Simulation summary

## V7Ru (Im-3m), neutral V-on-Ru antisite, 32-atom cell, Ru-rich
PBEsol results
formation energy: 1.35 eV

## Co₂Hf₅Sb (Fmmm), neutral vacancy on the antimony sublattice (VSb), 32-atom cell, from the pure elements
rev-vdW-DF2 results
remark: doubtful: it includes the strain energy of another functional's geometry
formation energy: 3.93 eV

## PdNi3Se6 (R3), neutral Pd interstitial, 30-atom cell, from the pure elements
r²SCAN results
formation energy: 0.07 eV

## SnPd₂Y (P6₃/mmc), neutral palladium self-interstitial (Pdᵢ), 32-atom cell, from the pure elements
SG4 results
remark: doubtful: it includes the strain energy of another functional's geometry
formation energy: -0.42 eV

## In2Ga2Al3N7 (R3m), neutral N vacancy (site 4 of 7), 42-atom cell, from the pure elements
HSE06 results
remark: doubtful: it includes the strain energy of another functional's geometry
formation energy: 1.92 eV

## ditantalum pentoxide (Cmcm), neutral vacancy on the tantalum sublattice (VTa), 42-atom cell, O-rich
BLYP results
remark: doubtful: it includes the strain energy of another functional's geometry
formation energy: 4.88 eV

## Mo₄S₇Te (Cm), neutral vacancy on the sulfur sublattice (VS) (site 4 of 7), 24-atom cell, from the pure elements
r2SCAN+D3(BJ) results
formation energy: 3.29 eV

## RuScK₂O₆ (Fm-3m), neutral scandium-on-potassium antisite defect (ScK), 40-atom cell, from the pure elements
HSE06 results
remark: doubtful: it includes the strain energy of another functional's geometry
formation energy: -5.66 eV